Calculated properties

Compound & Space group & Case & Method & Remark & ΔEf [eV/atom] \\
\hline
RuNiAl2 & Pmn21 & - & r2SCAN+rVV10 & doubtful: it includes the strain energy of another functional's geometry & -0.29 \\
rhombohedral Sc₂LuAlO₆ & R3 & - & RPBE & doubtful: it includes the strain energy of another functional's geometry & -3.13 \\
hexagonal Ni₂SbBr & P6̄m2 & - & PBE & - & -0.02 \\
monoclinic ZrPtSe₄ & P2/m & - & LDA & doubtful: it includes the strain energy of another functional's geometry & -0.78 \\
tetragonal Li₃AuCl₄ & I4/mmm & - & PET-MAD-S 1.6 (machine-learned potential) & - & -1.53 \\
Pb3HfZr2O9 & Cmmm & - & r²SCAN & - & -2.75 \\
monoclinic Ta₂Ru₂RhCo₃ & C2/m & - & r²SCAN & doubtful: it includes the strain energy of another functional's geometry & -0.15 \\
cubic Al₃BP₄ & P4̄3m & - & PBE+D3(BJ) & doubtful: it includes the strain energy of another functional's geometry & -0.39 \\
orthorhombic Ir₃Ru₂PtSi₃ & Amm2 & - & PBEsol & - & -0.37 \\
tetragonal LaRu₂Ge₂ & I4/mmm & - & PET-OMat-S (machine-learned potential) & - & -0.67 \\
SnGeBi₄Te₈ & - & sheet & PBE & - & -0.21 \\
trigonal Ge₂Ga₂S₅ & P3̄m1 & - & PET-OMat-S (machine-learned potential) & doubtful: it includes the strain energy of another functional's geometry & -0.37 \\
tetragonal Sr₂ZrTiO₆ & I4/m & - & PBE & - & -3.20 \\
monoclinic MgSnO₃ & Cm & - & PBE & - & -1.91 \\
monoclinic In₄PAs₂Sb & Cm & - & PET-MAD-S 1.6+D3(BJ) (machine-learned potential) & - & -0.30 \\
SnSc2S2Te2 & I-4m2 & - & LDA & doubtful: it includes the strain energy of another functional's geometry & -1.06 \\
rhombohedral Ta₅C₂N₃ & R3̄m & - & PBE & - & -0.78 \\
trigonal Sn₂ZrS₆ & P3̄m1 & - & PBE & doubtful: it includes the strain energy of another functional's geometry & -0.76 \\
tetragonal CoPt₂Ni & I4̄m2 & - & SevenNet-l3i5 (machine-learned potential) & - & -0.10 \\
rhombohedral In₄C₂Ge & R3m & - & r2SCAN+rVV10 & doubtful: it includes the strain energy of another functional's geometry & 0.76 \\
orthorhombic KNa₂AuO₂ & Imm2 & - & vdW-DF-C09 & - & -0.93 \\
cubic double perovskite ScPb₂TaO₆ & - & - & PBEsol & - & -2.44 \\
hexagonal VMoB₄ & P6̄m2 & - & PBE & - & -0.54 \\
Hf4Se5Te3 & Cm & Cm order with 46% unlike pairs & optB88-vdW & doubtful: it includes the strain energy of another functional's geometry & -1.25 \\
rhombohedral MgZnSeTe & R3m & - & PBEsol & - & -0.61 \\
tetragonal HfGeSi₂O₈ & I4̄m2 & - & LDA & doubtful: it includes the strain energy of another functional's geometry & -2.87 \\
tetragonal Sr₂TiNbO₆ & P4/mmm & - & LDA & doubtful: it includes the strain energy of another functional's geometry & -3.42 \\
tetragonal MgTaNbO₆ & P4̄2₁m & - & MACE-MPA-0 (machine-learned potential) & - & -2.91 \\
triclinic InGaAl₂N₄ & P1 & - & LDA & doubtful: it includes the strain energy of another functional's geometry & -1.09 \\
tetragonal TiTaCN & P4/mmm & - & LAK & - & -1.19 \\
Hf2Zr2C3N & R3m & - & PET-MAD-S 1.6 (machine-learned potential) & - & -1.36 \\
monoclinic Zn₂SnSiO₆ & P2₁/c & - & LAK & doubtful: it includes the strain energy of another functional's geometry & -2.05 \\